Computed values

Compound	Space group	Theory	Result
orthorhombic Pd2 W1	Immm	SevenNet-0 (machine-learned potential)	G_Hill 57.60 GPa; aggregate Young's modulus Y (VRH) 160.1 GPa; Poisson's ratio (Hill) 0.390; longitudinal sound velocity v_l (polycrystalline) 4.697 km/s; shear sound speed (polycrystalline) 1.998 km/s; elastic-constant Debye temperature T_D 271.3 K
tetragonal Al1 As1 In1 P1	P4̄m2	DFT (PBEsol)	G_Hill 34.98 GPa; aggregate Young's modulus Y (VRH) 89.90 GPa; c11 124.7 GPa; c12 31.76 GPa; c13 54.18 GPa